First-principles data

Ca<sub>2</sub>CmNbO<sub>6</sub> (space group Pc, #7) by HSE06 hybrid DFT => computed direct gap E<sub>g</sub>^dir 5.06 eV, computed energy gap including spin-orbit interaction 4.34 eV